First-principles data

When a Se_O center in ZnO (lowest-energy configuration for each charge state) is calculated with DFT-HSE06 (remark: not checked against measurements), the formation enthalpy change of the defect in charge state +1 with -2% equibiaxial strain in the (001) plane, Fermi energy at the valence-band edge is 293 meV.
When the Ga_Si–Be_Si center in 4H-SiC [P63mc, No. 186] (lowest-energy configuration for each charge state) is calculated with DFT-HSE06 (remark: the spin is unsure; it may have changed its form; not checked against measurements), the formation enthalpy change of the defect in charge state -1 with -2% equibiaxial strain in the (001) plane, Fermi energy at the valence-band edge is -90 meV.